Calculated properties

Calculations on the gas-phase electron-impact dissociative ionization e + SeOF4 → SeOF3⁺ + F + 2e with PBE0-D3(BJ)//ωB97X-D3(BJ) (remark: not checked against measurements) yield a minimum energy thermochemically required for the reaction at 0 K of 13.24 eV.
Calculations on the gas-phase ion-pair formation e⁻ + RhCp(CO)(PMe3) → RhCp(PMe3)⁻ + CO⁺ + e⁻ with PBE0-D3(BJ)//ωB97X-D3(BJ) (remark: not checked against measurements) yield a minimum energy thermochemically required for the reaction at 0 K of 15.97 eV.
Calculations on the gas-phase DEA reaction AsHCl2 + e⁻ → AsCl2⁻ + H with CCSD(T)//ωB97X-D3(BJ) (remark: not checked against measurements; a ground state's spin is unsure) yield a minimum energy thermochemically required for the reaction at 0 K of 0.99 eV.
Calculations on the gas-phase dissociative ionization e⁻ + AlMe(NMe2)2 → AlMe(NMe2)⁺ + NMe2 + 2 e⁻ with ωB97M-V//ωB97X-D3(BJ) (remark: not checked against measurements) yield a minimum energy thermochemically required for the reaction at 0 K of 10.12 eV.
Calculations on the electron-induced heterolytic cleavage ReOF2 → ReOF⁺ + F⁻ in the gas phase with r²SCAN-D4//ωB97X-D3(BJ) (remark: not checked against measurements) yield a minimum energy thermochemically required for the reaction at 0 K of 11.35 eV.
With ωB97M-V//ωB97X-D3(BJ), we obtain for dissociative electron ionisation of an isolated CoCl(CO)3 molecule into CoCl(CO)2⁺, neutral CO and 2 outgoing electrons (remark: not checked against measurements; far from the other functionals; a ground state's spin is unsure) a minimum energy thermochemically required for the reaction at 0 K of 9.27 eV.
With PBE0-D3(BJ)//ωB97X-D3(BJ), we obtain for the gas-phase dissociative ionization e⁻ + Mo(NtBu)Me → MoMe + NtBu⁺ (rearranged) + 2 e⁻ (remark: not checked against measurements) a minimum energy thermochemically required for the reaction at 0 K of 9.94 eV.
With r²SCAN-D4//ωB97X-D3(BJ), we obtain for the electron-induced heterolytic cleavage SiH2(NH2)2 → SiH(NH2)2⁺ + H⁻ in the gas phase (remark: not checked against measurements) a minimum energy thermochemically required for the reaction at 0 K of 9.04 eV.
With PBE0-D3(BJ)//ωB97X-D3(BJ), we obtain for the gas-phase electron-impact dissociative ionization e + RuO2F → RuOF⁺ + O + 2e (remark: not checked against measurements) a minimum energy thermochemically required for the reaction at 0 K of 13.77 eV.
Calculations on Cl⁻ production by DEA to gas-phase TiCl(OH)2 with Ti(OH)2 as the neutral fragment with ωB97M-V//ωB97X-D3(BJ) (remark: not checked against measurements) yield a minimum energy thermochemically required for the reaction at 0 K of 1.26 eV.
Calculations on dissociative electron ionisation of an isolated MnH(CO)3 molecule into MnH(CO)2⁺, neutral CO and 2 outgoing electrons with r²SCAN-D4//ωB97X-D3(BJ) (remark: not checked against measurements; a ground state's spin is unsure) yield a minimum energy thermochemically required for the reaction at 0 K of 8.86 eV.
With ωB97M-V//ωB97X-D3(BJ), we obtain for the gas-phase electron-impact dissociative ionization e + PtOBr → PtO⁺ + Br + 2e (remark: not checked against measurements; a ground state's spin is unsure; spin-contaminated) a minimum energy thermochemically required for the reaction at 0 K of 12.38 eV.
Calculations on the gas-phase dissociative ionization e⁻ + SiF(OMe)2 → SiF(OMe) + OCH3⁺ (rearranged) + 2 e⁻ with r²SCAN-D4//ωB97X-D3(BJ) (remark: not checked against measurements) yield a minimum energy thermochemically required for the reaction at 0 K of 10.33 eV.
Calculations on the gas-phase dissociative electron attachment e⁻ + HfMeF3 → HfF3⁻ + CH3 with ωB97M-V//ωB97X-D3(BJ) (remark: not checked against measurements) yield a minimum energy thermochemically required for the reaction at 0 K of 2.26 eV.
With r²SCAN-D4//ωB97X-D3(BJ), we obtain for Cl⁻ production by DEA to gas-phase CoClBr with CoBr as the neutral fragment (remark: not checked against measurements) a minimum energy thermochemically required for the reaction at 0 K of 0.72 eV.
Calculations on the dipolar dissociation (DD) channel e⁻ + Ru(CO)4(PF3) → [PF3]⁻ + [Ru(CO)4]⁺ + e⁻ (gas phase) with PBE0-D3(BJ)//ωB97X-D3(BJ) (remark: not checked against measurements) yield a minimum energy thermochemically required for the reaction at 0 K of 9.19 eV.
With ωB97M-V//ωB97X-D3(BJ), we obtain for the gas-phase dissociative ionization e⁻ + Sn(SiCl3)Cl3 → SnCl3⁺ + SiCl3 + 2 e⁻ (remark: not checked against measurements) a minimum energy thermochemically required for the reaction at 0 K of 11.30 eV.
Calculations on the gas-phase electron-impact dissociative ionization Ru(CO) + e⁻ → CO⁺ + Ru + 2e⁻ with ωB97M-V//ωB97X-D3(BJ) (remark: not checked against measurements; an atom's spin-orbit lowering may be too small) yield a minimum energy thermochemically required for the reaction at 0 K of 16.12 eV.
With PBE0-D3(BJ)//ωB97X-D3(BJ), we obtain for electron-impact production of O⁺ from gaseous FeO with neutral Fe and 2 free electrons in the final state (remark: not checked against measurements) a minimum energy thermochemically required for the reaction at 0 K of 17.96 eV.
With B2GP-PLYP-D3(BJ)//ωB97X-D3(BJ), we obtain for the gas-phase ion-pair formation e⁻ + c-C4F6 → C4F5⁺ (SMILES F[C]1C(F)=C(F)C1(F)F) + F⁻ + e⁻ (parent molecule: hexafluorocyclobutene) (remark: not checked against measurements) a minimum energy thermochemically required for the reaction at 0 K of 9.59 eV.
Calculations on the gas-phase electron-impact dissociative ionization e + YBr2 → YBr⁺ + Br + 2e with r²SCAN-D4//ωB97X-D3(BJ) (remark: not checked against measurements) yield a minimum energy thermochemically required for the reaction at 0 K of 10.91 eV.
Calculations on the gas-phase dissociative electron attachment e⁻ + Ru(acac)(CO)2 → Ru(CO)2 + acac⁻ (acac: acetylacetonato) with ωB97M-V//ωB97X-D3(BJ) (remark: not checked against measurements) yield a minimum energy thermochemically required for the reaction at 0 K of 1.69 eV.
With PBE0-D3(BJ)//ωB97X-D3(BJ), we obtain for the gas-phase dissociative ionization e⁻ + SbCl → Sb + Cl⁺ + 2 e⁻ (remark: not checked against measurements) a minimum energy thermochemically required for the reaction at 0 K of 16.15 eV.
Calculations on the ionizing collision of an electron with a free MoHCl molecule producing MoH + Cl⁺ + 2e with r²SCAN-D4//ωB97X-D3(BJ) (remark: not checked against measurements) yield a minimum energy thermochemically required for the reaction at 0 K of 16.93 eV.